Simulation summary

Nb4Mo3Pt (space group Pmmm), +1.5% biaxial strain in the (001) plane by DFT-PBEsol => lowest Γ-point phonon frequency excluding acoustic modes (imaginary reported as negative) 83.46 cm⁻¹